## orthorhombic ordered In0.4Ga0.6As0.8Sb0.2 (space group Imm2)
WC results
remark: doubtful: it includes the strain energy of another functional's geometry
formation energy per atom: -0.22 eV per atom

## monoclinic ordered B2CSe0.75S0.25 (space group C2)
MACE-MPA-0 (machine-learned potential) results
formation energy per atom: 0.05 eV per atom

## cubic osmium germanide (OsGe) (space group P213)
TM results
formation energy per atom: -0.01 eV per atom

## monoclinic thallium copper titanium telluride (TlCuTiTe3) (space group P21/m)
r²SCAN results
formation energy per atom: -0.56 eV per atom

## rhombohedral lanthanum yttrium boride (LaY2B6) (space group R-3m)
AM05 results
formation energy per atom: -0.44 eV per atom

## In2Ag2Au2BiSb (space group Amm2)
r²SCAN results
formation energy per atom: -0.02 eV per atom

## tetragonal intermetallic BaRh2Zn2 (space group I4/mmm)
r²SCAN results
formation energy per atom: -0.32 eV per atom

## tetragonal intermetallic HfPt5Pb2 (space group I4/mmm)
GGA-PBEsol results
formation energy per atom: -0.26 eV per atom

## tetragonal Ba2 Hf1 S2 Se2 (space group I4/mmm)
LDA results
remark: doubtful: it includes the strain energy of another functional's geometry
formation energy per atom: -1.99 eV per atom

## rhombohedral yttrium scandium aluminum oxide (Y2ScAlO6) (space group R-3)
N12 results
remark: doubtful: it includes the strain energy of another functional's geometry
formation energy per atom: -3.35 eV per atom

## monoclinic Br5 K2 Sb1 (space group C2)
r²SCAN results
formation energy per atom: -1.43 eV per atom

## ZrIrGa2 (space group Cmcm)
r²SCAN results
formation energy per atom: -0.79 eV per atom

## hexagonal ordered Hf0.5Zr0.5Pd2In (space group P-6m2)
r²SCAN results
formation energy per atom: -0.68 eV per atom

## monoclinic Hf2 Pt1 Se4 Te2 (space group Cm)
vdW-DF3-opt2 results
formation energy per atom: -0.84 eV per atom

## Zr4ZnIn (space group C2/m)
BEEF-vdW results
remark: doubtful: it includes the strain energy of another functional's geometry
formation energy per atom: -0.16 eV per atom

## orthorhombic Al6 Co2 Ni2 Rh1 Ru1 (space group Pmm2)
vdW-DF2 results
remark: doubtful: it includes the strain energy of another functional's geometry
formation energy per atom: -0.65 eV per atom